Mg1 Pb1 Te4 Zn2 [P-4m2] (using the MgCdZn2Te4 cell parameters) was studied in HSE06, where its calculated minimum direct band gap equals 2.003 eV.
Al3 B5 N8 [Cm] (-2% strain applied along the [100] axis) was studied in PET-OMat-S (machine-learned potential), where its volume equals 7.6 Å3/atom.
Within PBEsol, O6 Si1 Sn1 Zn2 [R3] ((0001) plane strained biaxially by +1.2%) is found to have an ε_zz (z normal to the (0001) plane) of -0.849 %.
Ga2 Ge2 O5 [P-3m1] (pressure: 0.5 GPa) was studied in rev-vdW-DF2, where its calculated minimum direct band gap equals 0.952 eV.